Ag₅CuIn₂ (Pm, #6) by PBEsol => density 10.12 g/cm³, mean distance to the nearest neighbour 2.835 Å, lattice constant a 4.993 Å, lattice constant b 4.664 Å, lattice constant c 5.868 Å, β of the conventional cell 90.43 °
CrMoB₄ (P6̄m2, #187) by PBE => density 6.201 g/cm³, mean distance to the nearest neighbour 1.898 Å, lattice constant a 2.971 Å, lattice constant c 13.40 Å, mean distance from the Cr site to its 10 nearest neighbours 2.214 Å
TiNbAl₂ (Pmmm, #47) by PBEsol => density 5.040 g/cm³, mean distance to the nearest neighbour 2.790 Å, lattice constant a 2.817 Å, lattice constant b 4.064 Å, lattice constant c 5.605 Å, mean distance from the Nb site to its 12 nearest neighbours 2.835 Å
AgPdMn₂As₂ (P4̄m2, #115) by PBEsol (remark: not the ground state) => density 8.190 g/cm³, mean distance to the nearest neighbour 2.560 Å, lattice constant a 3.846 Å, lattice constant c 6.497 Å, mean distance from the Pd site to its 12 nearest neighbours 2.760 Å
Ca2ZnBi2 (Ibam) by PBE => density 6.130 g/cm³, mean distance to the nearest neighbour 2.956 Å, lattice constant a 6.836 Å, lattice constant b 13.35 Å, lattice constant c 6.692 Å, mean distance from the Ca site to its 8 nearest neighbours 3.322 Å
CaF2-type cobalt disilicide, -2% biaxial strain in the (001) plane by PBEsol => density 5.173 g/cm³, mean distance to the nearest neighbour 2.290 Å, shortest distance from Si to its first shell of neighbours 2.290 Å, longest distance from Si to its first shell of neighbours 2.290 Å, strain normal to the (001) plane 2.614 % [lab value: unstrained CoSi2 (cubic, Fm-3m): density = 4.9 g/cm³ (298 K)]
Ga₄P₂AsSb (Pmm2, #25) by PBEsol => density 4.928 g/cm³, mean distance to the nearest neighbour 2.420 Å, lattice constant a 4.002 Å, lattice constant b 8.009 Å, lattice constant c 5.652 Å, mean distance from the Ga site to its 4 nearest neighbours 2.453 Å
In₂GaAlO₄ (P3̄m1, #164) by PBE => density 6.371 g/cm³, mean distance to the nearest neighbour 2.067 Å, lattice constant a 2.987 Å, lattice constant c 13.16 Å, mean distance from the In site to its 2 nearest neighbours 2.294 Å
Ga₅AlSb₆ (P3m1, #156) by PBEsol => density 5.338 g/cm³, mean distance to the nearest neighbour 2.648 Å, lattice constant a 4.315 Å, lattice constant c 21.34 Å, mean distance from the Sb site to its 4 nearest neighbours 2.651 Å
Ba₂ZrTiO₆ (Fm3̄m, #225), -3.6% uniaxial strain along [001] by PBEsol => density 6.359 g/cm³, mean distance to the nearest neighbour 2.143 Å, shortest distance from Ti to its first shell of neighbours 1.899 Å, longest distance from Ti to its first shell of neighbours 2.004 Å, mean transverse strain 0.917 %
B₄N₃As (Cm, #8) by r2SCAN => density 4.315 g/cm³, mean distance to the nearest neighbour 1.636 Å, lattice constant a 9.234 Å, lattice constant b 2.777 Å, lattice constant c 4.887 Å, β of the conventional cell 100.4 °
Ni₃Au₃Sn₂ (Amm2, #38) by PBEsol => density 13.42 g/cm³, mean distance to the nearest neighbour 2.670 Å, lattice constant a 4.479 Å, lattice constant b 5.754 Å, lattice constant c 9.646 Å, mean distance from the Au site to its 12 nearest neighbours 2.816 Å
Sn₂CSi₅ (Pm, #6) by PBE => density 3.905 g/cm³, mean distance to the nearest neighbour 2.225 Å, lattice constant a 5.561 Å, lattice constant b 3.821 Å, lattice constant c 7.803 Å, β of the conventional cell 90.09 °
TaWAl₄ (Cmmm, #65) by PBEsol => density 8.374 g/cm³, mean distance to the nearest neighbour 2.724 Å, lattice constant a 4.499 Å, lattice constant b 9.282 Å, lattice constant c 4.489 Å, mean distance from the Al site to its 10 nearest neighbours 2.801 Å
half-Heusler ZrPtSn by PBE => density 10.21 g/cm³, mean distance to the nearest neighbour 2.776 Å, lattice constant a 6.411 Å, mean distance from the Zr site to its 4 nearest neighbours 2.776 Å
LiMg₅O₃F₅ (R3m, #160) by PBEsol => density 2.909 g/cm³, mean distance to the nearest neighbour 1.988 Å, lattice constant a 6.069 Å, lattice constant c 14.57 Å, mean distance from the Mg site to its first shell of neighbours 2.039 Å